Calculated properties

| Compound | Symmetry | System | Method | Remark | Result |
|---|---|---|---|---|---|
| Pd2TeSe6 | P-31m | (11-20) surface, 6.7 Å film | HSE | - | VBM depth below vacuum 5.41 eV |
| orthorhombic zinc silicon nitride | Pna2₁ | In_Zn defect, 1 out of 8 | SevenNet-0 (machine-learned potential) | - | ΔE_sub 1.49 eV |
| HfZr12Al3 | P4/mmm | neutral Zr vacancy (site 5 of 5), 32-atom cell | rMS-RPBEl | - | DOS within ~0.4 eV of E_F 1.077 states/eV per atom |
| triclinic AgBaF₅ | P1̄ | O_F defect (site 2 of 5), 1 out of 20 | HSE | doubtful: the result may have an error that comes from the set-up or the analysis | calculated maximum bandgap in the neighbourhood of the Fermi energy 2.970 eV |